First-principles data

GeSb2Se4 [R3m]
functional: r²SCAN
remark: doubtful: it includes the strain energy of another functional's geometry
structural energy difference relative to the I-4m2 form: -77.96 meV per atom

2H-Si0.5Ge0.5
functional: PET-OMAD-S (machine-learned potential)
structural energy difference relative to the I-4m2 form: -200.8 meV per atom

β-quartz GeO2
functional: MACE-MPA-0 (machine-learned potential)
structural energy difference relative to the I-4m2 form: 53.75 meV per atom

ordered Cd0.5Hg0.5Se0.5Te0.5 [Pmm2]
functional: TPSS
remark: doubtful: it includes the strain energy of another functional's geometry
structural energy difference relative to the I-4m2 form: -5.68 meV per atom

SnGe [F-43m]
functional: GGA-PBEsol
structural energy difference relative to the I-4m2 form: -72.13 meV per atom

SiIn [P6_3mc]
functional: PET-MAD-S 1.6 (machine-learned potential)
structural energy difference relative to the I-4m2 form: 26.34 meV per atom

SiGa [F-43m]
functional: PW91
remark: doubtful: it includes the strain energy of another functional's geometry
structural energy difference relative to the I-4m2 form: 11.72 meV per atom

ordered Si0.5Sn0.5 [P6_3mc]
functional: PET-OMat-S (machine-learned potential)
structural energy difference relative to the I-4m2 form: -232.4 meV per atom